harmonic transition-state theory on rev-vdW-DF2 run on H₂O₂(ads) → 2 OH(ads) on Ir(111) with 7.8 preadsorbed Cl atoms per nm², slab cell with a surface area of 1.03 nm² (remark: this method missed its lab check on clean surfaces' barriers; the saddle has no imaginary mode on a rigid slab; the layer rearranges into a higher form than its reference, and a lower one may exist; the search may have missed a lower arrangement of the layer; any barrier to entering the layer is left out; the saddle is mainly another motion than the bond's breaking) finished: log10(reaction probability per collision from the gas) at 300 °C, site blocking by the layer ignored = -1.1
harmonic transition-state theory on optB88-vdW//rev-vdW-DF2 run on (CH₃)₂NNH₂* → N(CH₃)₂* + NH₂* on PF₃-precovered Ru(0001) (2.9 PF₃/nm²), slab cell with a surface area of 1.02 nm² (remark: the same calculation in rev-vdW-DF2 missed its lab check on clean surfaces' barriers; any barrier to entering the layer is left out; may be too fast, as any rise to the separated fragments isn't counted) finished: log10(reaction probability per collision from the gas) at 300 °C, site blocking by the layer ignored = 0.0
harmonic transition-state theory on r2SCAN+rVV10//rev-vdW-DF2 run on CH₃OH* dissociation to CH₃O* + H* on CO/Mo(321) with 9.0 CO species/nm², slab cell with a surface area of 1.11 nm² (remark: the same calculation in rev-vdW-DF2 missed its lab check on clean surfaces' barriers; the layer has a lower arrangement that the search missed; the layer rearranges into a higher form than its reference, and a lower one may exist; the search may have missed a lower arrangement of the layer; any barrier to entering the layer is left out) finished: log10(reaction probability per collision from the gas) at 300 °C, site blocking by the layer ignored = -0.1
harmonic transition-state theory on r2SCAN+rVV10//rev-vdW-DF2 run on reaction Rh(cod)(Cp)* → Rh(Cp)* + cod* on Rh(111) precovered with 5.1 H per nm², 1.57 nm² cell, cod: 1,5-cyclooctadiene (remark: the same calculation in rev-vdW-DF2 missed its lab check on clean surfaces' barriers; any barrier to entering the layer is left out; DFT didn't follow the whole path; the slab's lower magnetic state isn't used; may be too fast, as any rise to the separated fragments isn't counted) finished: log10(reaction probability per collision from the gas) at 300 °C, site blocking by the layer ignored = -1.5